First-principles data

compound; symmetry; method; magnetic moment [μ_B/atom]
Ca4Ti3O10; P21/c, #14; hybrid DFT (HSE06); 0.00
CuHf2N3; R-3m, #166; hybrid DFT (HSE06); 0.00
Ba2MgPt2Zn; P-4m2, #115; DFT (r2SCAN); 0.00
MgSnP2; P-4m2, #115; r2SCAN+rVV10; 0.00
CoNiSi2; P21/m, #11; DFT-PBEsol; 0.00
V3Cr3C; Fd-3m, #227; DFT (r2SCAN); 0.00
Na2AgAs; Cmcm; r2SCAN+rVV10; 0.00
Sc2CS; P63/mmc, #194; DFT (r2SCAN); 0.00